DD-r2SCANH gives GaAlSeS (P3m1, No. 156) (-2% (0001) biaxial strain) a theoretical band-gap energy of 2.50 eV.
CAM-B3LYP predicts that the yttrium scandium gallium nitride Y₂Sc₂GaN₅ (Immm, No. 71) has a theoretical band-gap energy of 4.89 eV.
DFT-PBEsol gives the W-Cu-Al compound W₃Cu₂Al₃ (P3m1, No. 156) a theoretical band-gap energy of 0.00 eV.
r2SCAN+rVV10 predicts that the Ru-Ni compound Ru₂Ni (C2/c, No. 15) has a theoretical band-gap energy of 0.00 eV.
DFT-HSE06 gives Sn₅S₂Se₂Te (R3m, No. 160) a theoretical band-gap energy of 0.35 eV.
r2SCAN+D3(BJ) gives Al₂NP (P3m1, No. 156) (7.5 GPa) a theoretical band-gap energy of 0.00 eV.
r2SCAN-L predicts that ordered Pt₃Si₀.₅Ge₁.₅ (C2/m, No. 12) has a theoretical band-gap energy of 0.00 eV.
HISS gives ordered Mg₀.₂₅Cd₀.₇₅S (R3m, No. 160) (-1.5% (101̄0) biaxial strain) a theoretical band-gap energy of 2.95 eV.
DFT-r2SCAN gives the scandium indium gallium nitride ScInGa₂N₄ (P2/m, No. 10) (uniaxial [001] strain of +3%, laterally clamped) a theoretical band-gap energy of 1.13 eV.
DFT-HSE06 predicts that Cs₂Li₄Br₅Cl (I4̄2m, No. 121) (0.5 GPa) has a theoretical band-gap energy of 5.92 eV.
DFT-HSE06 gives Al₃B₂P₃As₂ (R3m, No. 160) (+0.75% (0001) biaxial strain) a theoretical band-gap energy of 1.24 eV.
HSE12s predicts that the tungsten aluminum carbide W₂AlC (P6₃/mmc, No. 194) (-1.5% (101̄0) biaxial strain) has a theoretical band-gap energy of 0.00 eV.